triclinic BaGeO<sub>3</sub> [P-1, no. 2]; r2SCAN meta-GGA; modulus of rigidity: 22.2 GPa; elastic modulus: 59.5 GPa; Poisson's coefficient ν: 0.34; density ρ: 5.02 g/cm^3; bulk modulus of elasticity: 62.4 GPa; universal anisotropy index A^U: 2.2; vs experimental value: BaGeO3 (hexagonal): density 4.73 g/cm³
cubic Sc<sub>6</sub>Ni<sub>7</sub>Al<sub>16</sub> [Fm-3m, no. 225]; r2SCAN meta-GGA; V/N: 15.0 Å3/atom